Simulation summary

Sn on Ga's site next to a vacancy of Ga in wurtzite GaN (P63mc) (charge 0, spin 1, about Cs symmetry, nucleus: Ga with 4 N at 1.92 to 1.96 Å, 1.92 Å from the atom with the most spin, mean of 2 alike) was studied in r2SCAN on HSE06 geometries (remark: the isotropic part lacks core polarization; in a test radical the isotropic part was over 25% off the all-electron value), where its isotropic ⁶⁹Ga hyperfine coupling a equals -52.6 MHz and its axial ⁶⁹Ga hyperfine coupling b (A∥ = a + 2b) equals 0.55 MHz.